Computed values

## Pt adatom on single-layer 1T-SnS2, including any reaction with the surface
PBEsol results
remark: the same calculation in r2SCAN+rVV10 missed its lab check; it reacts with the surface, and a lower structure may well be missing; the program warned about an electronic state
binding energy against the free atom (positive if bound): 5.59 eV

## isolated Ti adatom on graphene, unreacted with the surface
r²SCAN+rVV10 results
remark: this method missed its lab check
binding energy against the free atom (positive if bound): 1.47 eV

## isolated Ta adatom on the bare GaN(10-10) surface, unreacted with the surface
rev-vdW-DF2 results
remark: the same calculation in r2SCAN+rVV10 missed its lab check
binding energy against the free atom (positive if bound): 6.28 eV

## Ta adatom on single-layer 1T-HfS2, unreacted with the surface
r²SCAN+rVV10 results
remark: this method missed its lab check
binding energy against the free atom (positive if bound): 5.18 eV

## Mn/m-HfO2(-111) (single adatom, clean surface), unreacted with the surface
HSE06+D3(BJ)//r²SCAN+rVV10 results
remark: the same calculation in r2SCAN+rVV10 missed its lab check; rests on an intact structure that is metastable against reacting with the surface
binding energy against the free atom (positive if bound): 1.28 eV

## isolated Au_ad on H:Si(100)-(2×1) (one Si–H bond per dimer atom), including any reaction with the surface
r²SCAN+rVV10 results
remark: this method missed its lab check; it reacts with the surface, and a lower structure may well be missing
binding energy against the free atom (positive if bound): 2.39 eV

## a single Al adatom on W(110), unreacted with the surface
RPBE results
remark: the same calculation in r2SCAN+rVV10 missed its lab check
binding energy against the free atom (positive if bound): 3.57 eV

## one Cu atom adsorbed on (2×1)-O/Mo(110) with 1/2 ML O at 3-fold hollow sites, unreacted with the surface
RPBE results
remark: the same calculation in r2SCAN+rVV10 missed its lab check
binding energy against the free atom (positive if bound): 2.15 eV

## In_1 on monolayer MoS2, unreacted with the surface
rev-vdW-DF2 results
remark: the same calculation in r2SCAN+rVV10 missed its lab check
binding energy against the free atom (positive if bound): 1.29 eV

## single Ir adatom on 4H-SiC(0001), with one H on each top Si atom, including any reaction with the surface
rev-vdW-DF2 results
remark: the same calculation in r2SCAN+rVV10 missed its lab check; it reacts with the surface, and a lower structure may well be missing
binding energy against the free atom (positive if bound): 4.88 eV

## single Ru adatom on Si0.5Ge0.5(100)-(2×1), with one H on each dimer atom, including any reaction with the surface
r²SCAN+rVV10 results
remark: this method missed its lab check; an atom lies within the surface; it reacts with the surface, and a lower structure may well be missing
binding energy against the free atom (positive if bound): 4.12 eV

## single Mg adatom on the adsorbate-free Ti-terminated TiN(111) face, unreacted with the surface
r²SCAN+rVV10 results
remark: this method missed its lab check; the slab's magnetism may be an artefact
binding energy against the free atom (positive if bound): 2.19 eV

## isolated Cu adatom on the bare AlN(10-10) surface, unreacted with the surface
r²SCAN+rVV10 results
remark: this method missed its lab check
binding energy against the free atom (positive if bound): 2.49 eV

## a single Cu adatom on bare rutile TiO2(110), unreacted with the surface
HSE06+D3(BJ)//r²SCAN+rVV10 results
remark: the same calculation in r2SCAN+rVV10 missed its lab check; the program warned about an electronic state; depends on the slab's thickness
binding energy against the free atom (positive if bound): 1.45 eV

## isolated W adatom on clean β-Si3N4(0001), unreacted with the surface
rev-vdW-DF2 results
remark: the same calculation in r2SCAN+rVV10 missed its lab check; the surface is metastable, as it has a lower form
binding energy against the free atom (positive if bound): 7.06 eV

## a single In adatom on bare MgO(100), unreacted with the surface
HSE06+D3(BJ)//r²SCAN+rVV10 results
remark: the same calculation in r2SCAN+rVV10 missed its lab check
binding energy against the free atom (positive if bound): 0.93 eV

## single Pd adatom on monolayer h-BN, unreacted with the surface
r²SCAN+rVV10 results
remark: this method missed its lab check
binding energy against the free atom (positive if bound): 1.29 eV

## single Cu adatom on bare bixbyite In2O3(111), unreacted with the surface
rev-vdW-DF2 results
remark: the same calculation in r2SCAN+rVV10 missed its lab check
binding energy against the free atom (positive if bound): 2.69 eV

## one Sn atom adsorbed on the Ta-terminated side of a clean θ-TaN(0001) slab, unreacted with the surface
RPBE results
remark: the same calculation in r2SCAN+rVV10 missed its lab check
binding energy against the free atom (positive if bound): 3.97 eV

## a single Au adatom on Ir(111), unreacted with the surface
r²SCAN+rVV10 results
remark: this method missed its lab check
binding energy against the free atom (positive if bound): 3.45 eV

## a single W adatom on bare TaC(100), unreacted with the surface
RPBE results
remark: the same calculation in r2SCAN+rVV10 missed its lab check
binding energy against the free atom (positive if bound): 3.87 eV

## single Sn adatom on hydroxylated α-Al2O3(0001), with 15.3 bridging OH per nm², unreacted with the surface
r²SCAN+rVV10 results
remark: this method missed its lab check
binding energy against the free atom (positive if bound): 1.37 eV

## single Ir adatom on α-cristobalite SiO2(101) with 2.4 OSiMe3 and 2.4 OH per nm², unreacted with the surface
HSE06+D3(BJ)//r²SCAN+rVV10 results
remark: the same calculation in r2SCAN+rVV10 missed its lab check; may include a change of the surface itself; an atom lies within the surface; rests on an intact structure that is metastable against reacting with the surface
binding energy against the free atom (positive if bound): 1.66 eV

## a single Rh adatom on bare β-Mo2N(001), unreacted with the surface
PBEsol results
remark: the same calculation in r2SCAN+rVV10 missed its lab check
binding energy against the free atom (positive if bound): 6.01 eV

## a single Rh adatom on Ge(100)-(2×1), with one H on each dimer atom, including any reaction with the surface
HSE06+D3(BJ)//r²SCAN+rVV10 results
remark: the same calculation in r2SCAN+rVV10 missed its lab check; it reacts with the surface, and a lower structure may well be missing
binding energy against the free atom (positive if bound): 3.45 eV

## lone Pt ad-atom on Ti(0001), unreacted with the surface
r²SCAN+rVV10 results
remark: this method missed its lab check; the slab's magnetism may be an artefact
binding energy against the free atom (positive if bound): 7.20 eV

## a single Ti adatom on bare tetragonal W2N(001), of the β-Mo2N type, unreacted with the surface
r²SCAN+rVV10 results
remark: this method missed its lab check; the slab's magnetism may be an artefact; the surface is metastable, as it has a lower form
binding energy against the free atom (positive if bound): 4.74 eV

## a single Mo adatom on monolayer WSe2, unreacted with the surface
r²SCAN+rVV10 results
remark: this method missed its lab check
binding energy against the free atom (positive if bound): 0.72 eV

## adsorbed Pt monomer on clean NiSi(010) (Miller indices referred to the Pnma cell with shortest edge b), including any reaction with the surface
r²SCAN+rVV10 results
remark: this method missed its lab check; may include a change of the surface itself; it reacts with the surface, and a lower structure may well be missing; the thin slab distorts; the surface is metastable, as it has a lower form
binding energy against the free atom (positive if bound): 7.11 eV

## single Pt adatom on the adsorbate-free W-terminated WC(0001) face, unreacted with the surface
PBEsol results
remark: the same calculation in r2SCAN+rVV10 missed its lab check; the program warned about an electronic state
binding energy against the free atom (positive if bound): 6.97 eV

## a single Au adatom on Cu(100), unreacted with the surface
PBEsol results
remark: the same calculation in r2SCAN+rVV10 missed its lab check
binding energy against the free atom (positive if bound): 3.65 eV

## lone Cu ad-atom on Ru(0001), unreacted with the surface
PBEsol results
remark: the same calculation in r2SCAN+rVV10 missed its lab check
binding energy against the free atom (positive if bound): 3.62 eV